Within vdW-DF-cx, the (010) surface of TaIr5 (Cmmm) (5.8 Å slab) is found to have a density of states within about 0.2 eV of the Fermi level of 0.948 states/eV per atom.
Sr2Ca (I4/mmm) was studied in HSE12, where its computed band gap equals 0.00 eV.